DFT results

Calculations on HfPd$_{2}$CoSi$_{4}$ (Pm) with OFR2 yield a density of states N(E) averaged over approximately E$_{F}$ ± 0.2 eV of 0.363 states/eV per atom.
With hybrid DFT (HSE06), we obtain for ScGa$_{2}$InN$_{4}$ (Pmm2) a calculated E$_{g}$^dir of 2.452 eV and a median optical transition energy of 7.630 eV.